Calculated properties

* CsCuZnS2 (space group I-4m2): r²SCAN+rVV10 formation energy per atom -0.9 eV/atom
* Mg5ZnO6 (space group P-3m1, No. 164): DFT (r2SCAN) crystallographic density D_x 4.18 g/cm³, energy relative to competing phases 17 meV per atom, atomization energy per atom 4.99 eV/atom